Q: What does DFT (r2SCAN) give for the point defect Sb_Ni[0] in rhombohedral Ni3AuSb8 (space group R-3) (48-atom cell)?
A: The density of electronic states g(E) within roughly 0.4 eV on either side of the Fermi level is 0.380 states/eV per atom.

Task: estimate the r2SCAN50 result for BaTi2HfO6 (space group Pmn21) (remark: doubtful).
Answer: computed maximum bandgap in the neighbourhood of the Fermi energy 6.691 eV

Task: estimate the MACE-MPA-0 (machine-learned potential) result for BaSr2Zr2PbO9 (space group P3m1).
Answer: highest Γ-point phonon frequency of the simulation cell 749.6 cm-1

Q: What does AM05 give for the point defect Sb_Se in tetragonal ZnIr2Se4 (space group I41/amd) (1 in 16) (remark: doubtful: it includes the strain energy of another functional's geometry)?
A: The substitution energy is 1.06 eV.

Q: What does DFT-LDA give for the point defect Ga_As[0] (site 3 of 4) in triclinic Ga6AlAs4Sb3 (space group P1) (28-atom cell, from the pure elements) (remark: doubtful: it includes the strain energy of another functional's geometry)?
A: The formation enthalpy is 1.51 eV.

Task: estimate the MACE-MPA-0 (machine-learned potential) result for YScSb (space group P4/nmm).
Answer: compression modulus 71 GPa

Q: What does PET-MAD-S 1.6+D3(BJ) (machine-learned potential) give for the tetragonal Na4InBr5(100) surface (space group I4/m) (14.4 Å film)?
A: The E_surf is 0.27 J m⁻².

Task: estimate the PET-OMat-S (machine-learned potential) result for the point defect Hf_Ti[0] in trigonal HfTi2MoN4 (space group P-3m1) (32-atom cell, from the pure elements).
Answer: formation enthalpy 0.20 eV

Task: estimate the hybrid DFT (HSE06) result for the orthorhombic Cu2HgGeS2Se2(110) surface (space group Fmm2) (5.6 Å film).
Answer: computed smallest direct gap 1.974 eV

Q: What does hybrid DFT (HSE06) give for the point defect V_O[0] (site 2 of 3) in monoclinic Sr2CuB2O6 (space group P21/c) (44-atom cell)?
A: The computed ε(lowest unoccupied) − ε(highest occupied) is 1.596 eV, the total magnetization of the cell is 2 μB and the largest single-site spin moment (m_max) is 0.730 μB.

Task: estimate the DFT-LDA result for the hexagonal La3CoAl3Si2(10-10) surface (space group P-62m) (18.4 Å film) (remark: doubtful: it includes the strain energy of another functional's geometry).
Answer: E_surf 1.19 J m⁻²

Q: What does DFT-LDA give for Na2MnH6 (space group Fm-3m)?
A: The compression modulus is 27 GPa.

Task: estimate the rMS-RPBEl result for N substituting for C in Sn2Ge3C (space group P3m1) (1 in 4) (remark: doubtful: it includes the strain energy of another functional's geometry).
Answer: substitution energy -0.47 eV

Q: What does r2SCAN+D3(BJ) give for tetragonal Sr2Pt3AgSn4 (space group P-4m2)?
A: The density of electronic states g(E) within roughly 0.4 eV on either side of the Fermi level is 0.415 states/eV per atom.

Q: What does HSE12s give for the point defect Mn_Au in A15 Ta3Au (1 in 8)?
A: The density of electronic states g(E) within roughly 0.4 eV on either side of the Fermi level is 0.828 states/eV per atom.

Q: What does DFT (r2SCAN) give for Co substituting for Ni in Y2NiAl4Si2 (space group C2/m) (1 in 4)?
A: The density of electronic states g(E) within roughly 0.4 eV on either side of the Fermi level is 0.298 states/eV per atom.